DFT results

r2SCAN+rVV10 predicts that BiCrSe2 (space group R-3m, rhombohedral) has a small-sphere absorption in water over the 400–700 nm range of 16 μm²/μm³ and a small-sphere absorption in water over the 700–1350 nm range of 8.7 μm²/μm³.

r²SCAN gives Mg2In9Ga (space group P4/mmm, tetragonal) a small-sphere absorption in water over the 400–700 nm range of 3.3 μm²/μm³ and a small-sphere absorption in water over the 700–1350 nm range of 0.79 μm²/μm³.

r²SCAN gives Pd2PtAgAu4 (space group P4/mmm, tetragonal) a small-sphere absorption in water over the 400–700 nm range of 21 μm²/μm³ and a small-sphere absorption in water over the 700–1350 nm range of 5.0 μm²/μm³.

r²SCAN gives Y8BSe3S4 (space group R-3m, rhombohedral) a small-sphere absorption in water over the 400–700 nm range of 31 μm²/μm³ and a small-sphere absorption in water over the 700–1350 nm range of 14 μm²/μm³.

r2SCAN+rVV10 predicts that Ba2Au2Sb (space group C2/m) has a small-sphere absorption in water over the 400–700 nm range of 17 μm²/μm³ and a small-sphere absorption in water over the 700–1350 nm range of 4.9 μm²/μm³.

r2SCAN+rVV10 predicts that Ba2SnBr (space group C2/m, monoclinic) has a small-sphere absorption in water over the 400–700 nm range of 18 μm²/μm³ and a small-sphere absorption in water over the 700–1350 nm range of 6.0 μm²/μm³.

r²SCAN gives YScPdCu (space group Amm2, orthorhombic) a small-sphere absorption in water over the 400–700 nm range of 26 μm²/μm³ and a small-sphere absorption in water over the 700–1350 nm range of 6.0 μm²/μm³.

r2SCAN+rVV10 gives AgSb2TeSe3 (space group R-3m, rhombohedral) a small-sphere absorption in water over the 400–700 nm range of 6.6 μm²/μm³ and a small-sphere absorption in water over the 700–1350 nm range of 1.7 μm²/μm³.

r²SCAN gives SrCdGe (space group Pnma, orthorhombic) a small-sphere absorption in water over the 400–700 nm range of 10 μm²/μm³ and a small-sphere absorption in water over the 700–1350 nm range of 2.2 μm²/μm³.

r2SCAN+rVV10 gives CaSnAs (space group P4/nmm, tetragonal) a small-sphere absorption in water over the 400–700 nm range of 20 μm²/μm³ and a small-sphere absorption in water over the 700–1350 nm range of 9.2 μm²/μm³.

r²SCAN predicts that Cu4Au3Al4 (space group I4/mmm) has a small-sphere absorption in water over the 400–700 nm range of 16 μm²/μm³ and a small-sphere absorption in water over the 700–1350 nm range of 3.3 μm²/μm³.

r²SCAN gives La2Pd3PtSn4 (space group P-4m2) a small-sphere absorption in water over the 400–700 nm range of 24 μm²/μm³ and a small-sphere absorption in water over the 700–1350 nm range of 7.1 μm²/μm³.